Simulation summary

- Bi$_2$Te$_3$, two-dimensional (2D) nanosheet: GGA-PBEsol VBM depth below vacuum 5.34 eV
- Co$_2$ZrSi$_2$ (I4/mmm): RPBE electronic density of states near the Fermi level (within about 0.2 eV) 0.531 states/eV per atom
- Al6N3PAs2 (Cm), -3% uniaxial strain along [001]: GGA-PBEsol cell volume per atom 15.1 A^3/atom
- tetragonal BaFe$_2$As$_2$ (I4/mmm): GGA-PBE (remark: doubtful) electronic density of states near the Fermi level (within about 0.2 eV) 0.636 states/eV per atom